ferroelectric orthorhombic hafnium(IV) oxide, Ti-on-Hf substitution paired with a missing Hf atom by r2SCAN (remark: Ti_Hf–v_Hf(-4) may not be converged; Ti_Hf–v_Hf can rearrange into a lower defect) => metastable transition level above valence band (-3/-4) 0.97 eV